DFT results

rhombohedral PbCl3 (R-3) by GGA-PBE → volumetric mass density 4.15 g/cm3, energy relative to competing phases 57 meV atom⁻¹, cohesive energy per atom 2.65 eV per atom
rhombohedral Ni2AlGeSi2 (R3m) by r2SCAN meta-GGA → volumetric mass density 5.51 g/cm3, cohesive energy per atom 4.76 eV per atom, total density of states (TDOS) at E_F 0.17 per eV per atom
LaAl2Ge2 (P-3m1) by r²SCAN+rVV10 → volumetric mass density 5.04 g/cm3, energy relative to competing phases -30 meV atom⁻¹, cohesive energy per atom 4.52 eV per atom, total density of states (TDOS) at E_F 0.35 per eV per atom
Cs5Nb2Sn10 (Amm2) by r2SCAN meta-GGA → volumetric mass density 5.13 g/cm3, energy relative to competing phases 87 meV atom⁻¹, cohesive energy per atom 3.09 eV per atom, total density of states (TDOS) at E_F 0.55 per eV per atom
tetragonal URuPtGaSi (P4/nmm) by r2SCAN meta-GGA → volumetric mass density 11.95 g/cm3, cohesive energy per atom 5.86 eV per atom, total density of states (TDOS) at E_F 0.622 per eV per atom
trigonal BaFe2O3Se (P-31m) by GGA-PBE → volumetric mass density 4.84 g/cm3, energy relative to competing phases 71 meV atom⁻¹, cohesive energy per atom 4.92 eV per atom
BaAl2O4 (P6322) by r2SCAN meta-GGA → volumetric mass density 4.06 g/cm3, energy relative to competing phases -21 meV atom⁻¹, cohesive energy per atom 6.26 eV per atom; vs experiment: BaAl2O4 (P63): density 3.99 g/cm³
rhombohedral AlSbO3 (R3m) by r²SCAN+rVV10 → volumetric mass density 5.80 g/cm3, energy relative to competing phases 114 meV atom⁻¹, cohesive energy per atom 5.32 eV per atom
wurtz-kesterite CZTS by r²SCAN+rVV10 → volumetric mass density 4.66 g/cm3, energy relative to competing phases 8 meV atom⁻¹, cohesive energy per atom 3.78 eV per atom; vs experiment: Cu2ZnSnS4 (tetragonal): density 4.49 g/cm³ (directly measured)
RbCu2TaTe4 (Ama2) by GGA-PBE → volumetric mass density 5.69 g/cm3, energy relative to competing phases -37 meV atom⁻¹, cohesive energy per atom 3.66 eV per atom
tetragonal Gd2PtTl (P4/mmm) by r2SCAN meta-GGA → volumetric mass density 11.68 g/cm3, energy relative to competing phases 29 meV atom⁻¹, cohesive energy per atom 4.80 eV per atom, total density of states (TDOS) at E_F 0.60 per eV per atom
orthorhombic Li9Pd2O4F5 (Immm) by r²SCAN+rVV10 → volumetric mass density 3.97 g/cm3, energy relative to competing phases 12 meV atom⁻¹, cohesive energy per atom 4.31 eV per atom
Th2Zn17-type Gd2Fe17 by GGA-PBE → volumetric mass density 8.17 g/cm3, energy relative to competing phases 25 meV atom⁻¹, cohesive energy per atom 4.78 eV per atom, total density of states (TDOS) at E_F 1.05 per eV per atom; vs experiment: density 8.023 g/cm³ (Th2Zn17 type, X-ray density)
hexagonal Nd2Zn6Ge3 (P-62m) by GGA-PBE → volumetric mass density 7.13 g/cm3, energy relative to competing phases -12 meV atom⁻¹, total density of states (TDOS) at E_F 0.15 per eV per atom
orthorhombic HoPt2Si (Pnma) by GGA-PBE → volumetric mass density 13.80 g/cm3, energy relative to competing phases -44 meV atom⁻¹, total density of states (TDOS) at E_F 0.39 per eV per atom
rhombohedral Rb3SrLa3Se7 (R3m) by r²SCAN+rVV10 → volumetric mass density 4.67 g/cm3, energy relative to competing phases 31 meV atom⁻¹, cohesive energy per atom 4.67 eV per atom
PbRu2O6 (P-31m) by r2SCAN meta-GGA → volumetric mass density 6.89 g/cm3, energy relative to competing phases -17 meV atom⁻¹, cohesive energy per atom 4.78 eV per atom
tetragonal Cs6PtSeI2 (P4mm) by r²SCAN+rVV10 → volumetric mass density 4.73 g/cm3, cohesive energy per atom 2.74 eV per atom
tetragonal K5Ni2F12 (P4/m) by r²SCAN+U → volumetric mass density 3.07 g/cm3, energy relative to competing phases 3 meV atom⁻¹
cubic ScZr3 (Pm-3m) by GGA-PBE → volumetric mass density 5.69 g/cm3, energy relative to competing phases 55 meV atom⁻¹, cohesive energy per atom 5.65 eV per atom, total density of states (TDOS) at E_F 1.55 per eV per atom
rhombohedral lutetium iodide (R-3) by GGA-PBE → volumetric mass density 4.75 g/cm3, energy relative to competing phases -317 meV atom⁻¹, cohesive energy per atom 3.39 eV per atom; vs experiment: density 5.68 g/cm³
monoclinic LiVBeH5 (C2/c) by r2SCAN meta-GGA → volumetric mass density 1.85 g/cm3, energy relative to competing phases 36 meV atom⁻¹, cohesive energy per atom 2.96 eV per atom
monoclinic Na3ScBr6 (P2_1/c) by r²SCAN+rVV10 → volumetric mass density 3.63 g/cm3, energy relative to competing phases 14 meV atom⁻¹, cohesive energy per atom 3.50 eV per atom
monoclinic lead pyrophosphate (C2/m) by GGA-PBE → volumetric mass density 5.66 g/cm3, energy relative to competing phases 45 meV atom⁻¹, cohesive energy per atom 5.07 eV per atom; vs experiment: Pb2P2O7 (P-1): density 6.52 g/cm³